BaHg4Sb2 [C2/m] by MACE-MPA-0 (machine-learned potential) → shear modulus (Hill average) 6.65 GPa, Young's modulus (Hill average) 18.29 GPa, Poisson's ratio (Hill average) 0.376, longitudinal speed of sound in a polycrystal 1.919 km/s, transverse speed of sound in a polycrystal 0.856 km/s, elastic Debye temperature 91.58 K
YAlC [Cmcm] by PET-MAD-S 1.6 (machine-learned potential) → shear modulus (Hill average) 82.48 GPa, Young's modulus (Hill average) 192.2 GPa, Poisson's ratio (Hill average) 0.165, longitudinal speed of sound in a polycrystal 6.897 km/s, transverse speed of sound in a polycrystal 4.368 km/s, elastic Debye temperature 563.3 K
SnSiO₄ [Cmmm] by DFT-LDA → shear modulus (Hill average) 133.7 GPa, Young's modulus (Hill average) 342.7 GPa, Poisson's ratio (Hill average) 0.282, longitudinal speed of sound in a polycrystal 8.589 km/s, transverse speed of sound in a polycrystal 4.736 km/s
Fe₄CoNi₃ [P4/mmm] by EAM (force field) → shear modulus (Hill average) 49.82 GPa, Young's modulus (Hill average) 133.6 GPa, elastic constant C11 255.2 GPa, elastic constant C12 37.12 GPa, elastic constant C13 125.8 GPa, elastic constant C33 169.3 GPa
Mg₃ZnO₄ [Cmmm] by HSE06 hybrid DFT → shear modulus (Hill average) 113.5 GPa, Young's modulus (Hill average) 279.2 GPa, Poisson's ratio (Hill average) 0.230, longitudinal speed of sound in a polycrystal 8.509 km/s, transverse speed of sound in a polycrystal 5.040 km/s, elastic Debye temperature 787.6 K
SnSi₇C₃Ge₅ [R3m] by PET-OMat-S (machine-learned potential) → shear modulus (Hill average) 53.20 GPa, Young's modulus (Hill average) 132.9 GPa, elastic constant C11 151.2 GPa, elastic constant C12 53.91 GPa, elastic constant C13 44.11 GPa, elastic constant C33 212.1 GPa
Sr8RuPtO12 [R-3] by MACE-MPA-0 (machine-learned potential) → shear modulus (Hill average) 44.69 GPa, Young's modulus (Hill average) 115.4 GPa, elastic constant C11 144.8 GPa, elastic constant C12 66.65 GPa, elastic constant C13 54.83 GPa, elastic constant C33 191.6 GPa
Ca₂MgMoO₆ [C2/m] by PET-OMat-S (machine-learned potential) → shear modulus (Hill average) 72.12 GPa, Young's modulus (Hill average) 182.8 GPa, Poisson's ratio (Hill average) 0.267, longitudinal speed of sound in a polycrystal 7.415 km/s, transverse speed of sound in a polycrystal 4.181 km/s, elastic Debye temperature 606.0 K
CsNaZn₃O₄ [Cm] by MACE-MPA-0 (machine-learned potential) → shear modulus (Hill average) 32.25 GPa, Young's modulus (Hill average) 83.77 GPa, Poisson's ratio (Hill average) 0.299, longitudinal speed of sound in a polycrystal 4.688 km/s, transverse speed of sound in a polycrystal 2.510 km/s, elastic Debye temperature 338.4 K
MnGe₄Te₅ [I4] by DFT (PBEsol) (remark: not the ground state) → shear modulus (Hill average) 32.91 GPa, Young's modulus (Hill average) 81.06 GPa, elastic constant C11 137.1 GPa, elastic constant C12 25.83 GPa, elastic constant C13 2.60 GPa, elastic constant C33 120.5 GPa
Ag₈Ga [I4/mmm] by MACE-MPA-0 (machine-learned potential) → shear modulus (Hill average) 21.84 GPa, Young's modulus (Hill average) 59.84 GPa, elastic constant C11 116.0 GPa, elastic constant C12 44.03 GPa, elastic constant C13 69.46 GPa, elastic constant C33 91.89 GPa
Rb2Al2As2O [C2/m] by MACE-MPA-0 (machine-learned potential) → shear modulus (Hill average) 20.32 GPa, Young's modulus (Hill average) 50.11 GPa, Poisson's ratio (Hill average) 0.233, longitudinal speed of sound in a polycrystal 3.937 km/s, transverse speed of sound in a polycrystal 2.322 km/s, elastic Debye temperature 263.4 K
Sc₃Te₄ [C2/m] by PET-OMat-S (machine-learned potential) → shear modulus (Hill average) 26.87 GPa, Young's modulus (Hill average) 66.45 GPa, Poisson's ratio (Hill average) 0.237, longitudinal speed of sound in a polycrystal 3.842 km/s, transverse speed of sound in a polycrystal 2.257 km/s, elastic Debye temperature 242.4 K
Ru4Pt3 [Imm2] by PET-OMat-S (machine-learned potential) → shear modulus (Hill average) 142.9 GPa, Young's modulus (Hill average) 364.2 GPa, Poisson's ratio (Hill average) 0.274, longitudinal speed of sound in a polycrystal 5.334 km/s, transverse speed of sound in a polycrystal 2.974 km/s, elastic Debye temperature 404.1 K
Li₂TaO₃ [Immm] by MACE-MPA-0 (machine-learned potential) → shear modulus (Hill average) 93.88 GPa, Young's modulus (Hill average) 234.4 GPa, Poisson's ratio (Hill average) 0.248, longitudinal speed of sound in a polycrystal 6.274 km/s, transverse speed of sound in a polycrystal 3.630 km/s, elastic Debye temperature 567.8 K
Mn₂Au₄Ni₃ [C2/m] by PET-OMat-S (machine-learned potential) → shear modulus (Hill average) 46.38 GPa, Young's modulus (Hill average) 125.0 GPa, Poisson's ratio (Hill average) 0.347, longitudinal speed of sound in a polycrystal 3.826 km/s, transverse speed of sound in a polycrystal 1.851 km/s, elastic Debye temperature 253.2 K